DFT results

monoclinic WMo₃S₃Te₅ [Pm, monoclinic], +1.6% biaxial strain in the (001) plane, other dimensions held; HSE06@PBE; calculated minimum direct band gap 1.303 eV
CaHf4O8 [R-3m]; CHGNet 0.3.0 (machine-learned potential) (remark: doubtful: it relaxed to a cell whose proportions differ from the given one's by over 8%); incompressibility 51 GPa